First-principles data

Task: estimate the r2SCAN-D4//ωB97X-D3(BJ) result for the gas-phase ion-pair formation e⁻ + Bi(NMe2) → Bi⁺ + NMe2⁻ + e⁻ (remark: not checked against measurements; a ground state's spin is unsure; an atom's spin-orbit lowering may be too small).
Answer: thermodynamic threshold (T = 0 K) 8.52 eV

Q: What does CCSD(T)//ωB97X-D3(BJ) give for the YH⁻ + H dissociation channel of electron attachment to an isolated YH2 molecule (remark: not checked against measurements)?
A: The thermodynamic threshold (T = 0 K) is 2.18 eV.

Q: What does PBE0-D3(BJ)//ωB97X-D3(BJ) give for the gas-phase dissociative ionization e⁻ + Rh(MeCp)(C2H4) → Rh(MeCp) + C2H4⁺ + 2 e⁻ (remark: not checked against measurements)?
A: The thermodynamic threshold (T = 0 K) is 12.17 eV.

Task: estimate the ωB97M-V//ωB97X-D3(BJ) result for the Mo(CO)5⁻ + N2⁺ ion-pair channel of gas-phase Mo(CO)5(N2) under electron impact (remark: not checked against measurements; far from the other functionals).
Answer: thermodynamic threshold (T = 0 K) 14.95 eV

Q: What does CCSD(T)//ωB97X-D3(BJ) give for the gas-phase dissociative ionization e⁻ + RhMe(CO) → RhMe + CO⁺ + 2 e⁻ (remark: not checked against measurements; some of this molecule's thresholds have a large triples correction; a ground state's spin is unsure)?
A: The thermodynamic threshold (T = 0 K) is 16.17 eV.

Task: estimate the B2GP-PLYP-D3(BJ)//ωB97X-D3(BJ) result for the capture of a free electron by vapor-phase Mo(CO)3(PH3) with dissociation to Mo(CO)2(PH3)⁻ + CO (remark: not checked against measurements).
Answer: thermodynamic threshold (T = 0 K) 0.97 eV

Q: What does B2GP-PLYP-D3(BJ)//ωB97X-D3(BJ) give for the gas-phase dissociative electron attachment e⁻ + SbCl3(NH3) → SbCl2(NH3) + Cl⁻ (remark: not checked against measurements)?
A: The thermodynamic threshold (T = 0 K) is -0.09 eV.

Q: What does ωB97M-V//ωB97X-D3(BJ) give for the EI fragmentation Ge(SiH3)4 + e⁻ → [SiH3]⁺ + Ge(SiH3)3 + 2e⁻ (gas phase) (remark: not checked against measurements)?
A: The thermodynamic threshold (T = 0 K) is 10.96 eV.

Q: What does PBE0-D3(BJ)//ωB97X-D3(BJ) give for the CHF2⁻ + I dissociation channel of electron attachment to an isolated CHF2I molecule (remark: not checked against measurements)?
A: The thermodynamic threshold (T = 0 K) is 1.72 eV.

Task: estimate the r2SCAN-D4//ωB97X-D3(BJ) result for the gas-phase ion-pair formation e⁻ + GaCl(OiPr) → Ga(OiPr)⁺ + Cl⁻ + e⁻ (remark: not checked against measurements).
Answer: thermodynamic threshold (T = 0 K) 7.44 eV

Q: What does B2GP-PLYP-D3(BJ)//ωB97X-D3(BJ) give for H⁻ production by DEA to gas-phase AlHCl2 with AlCl2 as the neutral fragment (remark: not checked against measurements)?
A: The thermodynamic threshold (T = 0 K) is 2.96 eV.

Q: What does ωB97M-V//ωB97X-D3(BJ) give for the gas-phase dissociative ionization e⁻ + S2F2 → SF⁺ + SF + 2 e⁻ (parent molecule: disulfur difluoride) (remark: not checked against measurements)?
A: The thermodynamic threshold (T = 0 K) is 13.46 eV.

Q: What does r2SCAN-D4//ωB97X-D3(BJ) give for the gas-phase ion-pair formation e⁻ + Mg(OH) → Mg⁺ + OH⁻ + e⁻ (remark: not checked against measurements)?
A: The thermodynamic threshold (T = 0 K) is 9.00 eV.

Q: What does B2GP-PLYP-D3(BJ)//ωB97X-D3(BJ) give for the gas-phase dissociative electron attachment e⁻ + SiHMeCl2 → SiMeCl2 + H⁻ (remark: not checked against measurements)?
A: The thermodynamic threshold (T = 0 K) is 3.32 eV.

Task: estimate the B2GP-PLYP-D3(BJ)//ωB97X-D3(BJ) result for the gas-phase dissociative electron attachment e⁻ + CH2Ph → C7H6⁻ (SMILES [CH]c1ccccc1) + H (parent molecule: benzyl radical) (remark: not checked against measurements; spin-contaminated).
Answer: thermodynamic threshold (T = 0 K) 3.53 eV

Q: What does CCSD(T)//ωB97X-D3(BJ) give for the gas-phase dissociative ionization e⁻ + Mg(NHMe)2 → Mg(NHMe) + NHMe⁺ (rearranged) + 2 e⁻ (remark: not checked against measurements)?
A: The thermodynamic threshold (T = 0 K) is 9.20 eV.

Task: estimate the B2GP-PLYP-D3(BJ)//ωB97X-D3(BJ) result for the gas-phase ion-pair formation e⁻ + CF3COMe → CF3⁻ + CH3CO⁺ + e⁻ (parent molecule: 1,1,1-trifluoroacetone) (remark: not checked against measurements).
Answer: thermodynamic threshold (T = 0 K) 8.74 eV

Task: estimate the CCSD(T)//ωB97X-D3(BJ) result for the gas-phase dissociative electron attachment e⁻ + SiH2(NHtBu) → SiH(NHtBu) + H⁻ (remark: not checked against measurements).
Answer: thermodynamic threshold (T = 0 K) 1.38 eV

Task: estimate the B2GP-PLYP-D3(BJ)//ωB97X-D3(BJ) result for the gas-phase ion-pair formation e⁻ + Mo(NtBu)(NH2) → Mo(NH2)⁻ + NtBu⁺ (rearranged) + e⁻ (remark: not checked against measurements).
Answer: thermodynamic threshold (T = 0 K) 10.51 eV

Task: estimate the B2GP-PLYP-D3(BJ)//ωB97X-D3(BJ) result for O-atom loss on electron ionization of gaseous Zr(O)H2 (products: ZrH2⁺ + O + 2 e⁻) (remark: not checked against measurements).
Answer: thermodynamic threshold (T = 0 K) 15.00 eV

Task: estimate the PBE0-D3(BJ)//ωB97X-D3(BJ) result for dissociative electron ionisation of an isolated Co(CO)2(NO)(PH3) molecule into Co(CO)2(NO)⁺, neutral PH3 and 2 outgoing electrons (remark: not checked against measurements).
Answer: thermodynamic threshold (T = 0 K) 8.81 eV

Task: estimate the ωB97M-V//ωB97X-D3(BJ) result for the gas-phase dissociative ionization e⁻ + ZrF(NH2) → ZrF + NH2⁺ + 2 e⁻ (remark: not checked against measurements; a ground state's spin is unsure).
Answer: thermodynamic threshold (T = 0 K) 15.30 eV

Task: estimate the ωB97M-V//ωB97X-D3(BJ) result for the gas-phase dissociative ionization e⁻ + AlEtCl2 → AlCl2⁺ + C2H5 + 2 e⁻ (remark: not checked against measurements).
Answer: thermodynamic threshold (T = 0 K) 11.15 eV

Q: What does r2SCAN-D4//ωB97X-D3(BJ) give for the gas-phase dissociative ionization e⁻ + SnH(NMe2)2 → Sn(NMe2)2 + H⁺ + 2 e⁻ (remark: not checked against measurements)?
A: The thermodynamic threshold (T = 0 K) is 14.91 eV.